Simulation summary

| Compound | Symmetry | System | Theory | Remark | Result |
|---|---|---|---|---|---|
| rutile titanium dioxide | P4_2/mnm, No. 136 | substitutional Pt impurity at the Ti site (Pt_Ti), charge -2, atom: O with 2 Ti at 1.89 Å and 1 Pt at 2.05 Å, 2.1 Å from the defect | r2SCAN ΔSCF | such values missed their lab check; the ground state's spin is unsure | O 1s core-level binding energy shift from the defect-free crystal 0.25 eV; O 1s BE shift due to initial-state effects, relative to the perfect lattice 0.42 eV; final-state contribution to the O 1s core-level shift relative to the perfect crystal -0.17 eV |
| undercoordinated As atom with a dangling bond and back bonds to two Ga and one In near the interface between Al2O3 and (110) In0.5Ga0.5As | - | 1.1 Å into the In0.5Ga0.5As from interface 2, the lower (110) face of In0.5Ga0.5As against Al2O3, total charge -1, reaction: As-H + H in a bond of the channel → bare As + H2 | r2SCAN + transition-state theory with a kT/h prefactor | one path at one site in one model; the products have a lower arrangement; not checked against measurements | log10 of the reverse-reaction rate per second with zero-point vibrational energy correction, 125 °C -3.4; log10 of the reverse-reaction rate per second with zero-point vibrational energy correction, 400 °C 3.5 |
| bare (11-20) face of 4H-SiC | - | Cl atom (in BCl2; bonded to B) of reacted BCl3 (split into BCl2 (on C and Si) and Cl (on Si)), adsorption density 0.93 nm⁻² | HSE06 ΔSCF on r2SCAN+rVV10 geometries | not checked against measurements; other products may be lower; less sure, as electrons probably drifted into a level that the hole pulls down | Cl 2p3/2 binding energy minus that of Cl bonded to B in gaseous BCl3 -1.21 eV |
| substitutional Sn on the Si site near the Si(001) surface covered with Si4O5N2 | - | 1.2 Å from interface 2 in a-Si4O5N2, coordinated by 1 N and 3 O | r2SCAN | one site in one model; a metastable level in HSE06; includes a wider rearrangement of the stack; the same calculation in HSE06 missed its lab check | E(-1/-2) − E_V, with E_V of Si 0.49 eV |
| α-alumina | R-3c, No. 167 | oxygen divacancy (V_O–V_O), total magnetic moment 1 μB for q = +3 and 0 μB for q = +2 | HISS | one charge is never the lowest (negative U); a lower electronic state was found; the pair isn't bound at some charges; such values missed their lab check | E(q = +3, R_eq of q = +2) − E(q = +3, R_eq of q = +3) 1.49 eV; Huang–Rhys factor in charge state +3, starting from the geometry of charge state +2 26; energy of the effective phonon mode at charge +3, 1D configuration coordinate for the +3/+2 transition 49 meV; E(q = +2, R_eq of q = +3) − E(q = +2, R_eq of q = +2) 1.45 eV; Huang–Rhys factor in charge state +2, starting from the geometry of charge state +3 24; energy of the effective phonon mode at charge +2, 1D configuration coordinate for the +3/+2 transition 52 meV |
| fluorinated m-HfO2(-111) at a coverage of 18.3 F atoms nm⁻² | - | C atom (bonded to 3 F and C) of intact adsorbed CF3COOH, adsorption density 0.76 nm⁻² | r2SCAN ΔSCF on r2SCAN+rVV10 geometries | not checked against measurements; the surface is metastable, as it has a lower form; a bond of the surface opens | C 1s binding energy minus that of C bonded to 3 F and C in gaseous CF3COOH -0.08 eV; initial-state contribution to the C 1s core-level shift relative to C bonded to 3 F and C in gas-phase CF3COOH 0.90 eV; relaxation contribution to the C 1s chemical shift, referenced to carbon bonded to 3 F and one C in the free CF3COOH molecule -0.98 eV |
| the reactant complex of the gas-phase ligand exchange Ni(acac)2 + SiH(CH3)3 → NiH(acac) + Si(CH3)3(OC(CH3)(CHC(CH3)(O))) | - | triplet; acac: acetylacetonate | ωB97X-D3(BJ) | a ground state's spin is unsure | ΔS with respect to the free reactants at 298 K and 1 bar -167.8 J/(mol K) |
| baddeleyite (zirconia) | - | substitutional Os impurity at the Zr site (Os_Zr), charge -3, spin 1/2, about C1 symmetry, nucleus: Zr with 7 O at 2.05 to 2.36 Å, 3.65 Å from the atom with the most spin | PBEsol on HSE06 geometries | hardly checked against measurements for such a metal; this charge is never the stable one; the isotropic part lacks core polarization | b(⁹¹Zr) (axial hf coupling, A∥ = a + 2b) -0.88 MHz |
| (100)-oriented HfF4 surface | - | ligand transfer F* + WCl6 → Cl* + WFCl5, which hands Cl to a top Hf atom (originally bonded to 6 F), in-plane supercell area: 1.52 nm2 | HSE06-D3(BJ)//r2SCAN+rVV10 | not checked against measurements | adsorption energy of the unreacted molecule (negative = exothermic) -0.93 eV; reaction energy at infinite separation of both reactants and products 0.02 eV; energy of reaction from the isolated reactants to the adsorbed products, without desorption -0.86 eV; product desorption energy 0.89 eV |
| ruthenium aluminide | Pm-3m, No. 221 | disorder due to antisite defects, S = 0.75, where S = 1 is full order and S = 0 a random alloy, magnetic moments started ferromagnetic | PBEsol | - | atomic RMSD from ideal lattice sites 0.13 angstrom; largest principal strain against the perfect crystal at equal volume, in any cell, uncertain by up to 2 points 0.4 % |
| single Mo adatom on Ag(111) with both in-plane lattice constants reduced by 1.5% | - | - | r2SCAN+rVV10 | - | d_min(adatom–Ag) at the lowest-energy adsorption site 2.83 angstrom; z_ad − z_top(clean) at the lowest-energy site 2.25 angstrom; Bader charge q in the most favorable site 0.38 e; magnitude of the Hirshfeld atomic spin population N↑ − N↓ of the adatom at the minimum-energy site 4.68 μB; hcp-site energy referenced to the fcc site 0.008 eV |
| CaF2 | Fm-3m | P on Ca's site | DD-RSH-CAM | this charge state isn't settled | P displacement from the ideal lattice site, charge state +1 0.02 angstrom; P displacement from the ideal lattice site, charge state 0 0.21 angstrom |
| hexagonal lanthanum oxide | - | substitutional Cu impurity at the La site (Cu_La), total magnetic moment 1 μB for q = -1 and 0 μB for q = -2 | r2SCAN | it has rearranged away from the named sites; such values missed their lab check | E(q = -1, R_eq of q = -2) − E(q = -1, R_eq of q = -1) 1.44 eV; E(q = -2, R_eq of q = -1) − E(q = -2, R_eq of q = -2) 1.83 eV |
| Zn(C2H5)2 on Ru(0001) with 9.8 preadsorbed O atoms per nm² | - | periodic surface cell of 1.02 square nanometres | rev-vdW-DF2 | it may split as it lands | Bader net charge Q_ads 0.31 e; adsorbate-induced work function change -0.95 eV; highest harmonic wavenumber of the adsorbate 3014 cm^-1 |
| O2/α-quartz SiO2(0001) (9.7 F nm⁻²) | - | associative (non-dissociative) adsorption at 0.70 nm⁻² | ωB97M-V//r2SCAN+rVV10 | not checked against measurements | adsorption energy, defined as E(adsorbate/surface) − E(surface) − E(free adsorbate) -0.11 eV |
| V_O near the interface of orthorhombic HfO2 with its (100) face on amorphous SiO2 | - | 4.6 Å into the amorphous SiO2 from interface 2, at a site bonded to 2 Si, Fermi level at the VBM of orthorhombic HfO2, against O2 molecules | HSE06 | one site in one model; not converged with the cell's size; not checked against measurements | formation energy of the defect with charge q = +2 0.83 eV |